hexagonal ordered K₀.₅Na₀.₅S [P6₃/mmc] was studied in derived from HSE06 under pressure (with r2SCAN+rVV10's cells and pressures), where its magnitude of the band gap volume deformation potential (HSE06) equals 0.56 eV. Within derived from HSE06 under pressure (with r2SCAN+rVV10's cells and pressures), cubic Rb₂NaRhF₆ [Fm3̄m] is found to have a magnitude of the band gap volume deformation potential (HSE06) of 1.43 eV.